Calculated properties

GGA-PBEsol predicts that ZnNiCo2N [#123] has a density of states within about 0.4 eV of the Fermi level of 0.967 states/eV per atom, a spin polarisation near the Fermi level of -13.90 %, a highest zone-centre vibration of the computed cell of 733.8 cm⁻¹ and a largest spin moment on one atom of 0.531 μB.